{"compound": "(111) surface of TiN with a full NH overlayer where the next nitrogen layer would lie", "system": "reacted SiH2I2 (split into SiH2 (on N) and 2 × I (with no bond to the surface)), adsorption density 1.08 nm⁻²", "method": "r²SCAN on r²SCAN+rVV10 geometries", "remark": "an idealized termination; other products may be lower", "electron work function (EWF) with adsorbate [eV]": 6.10}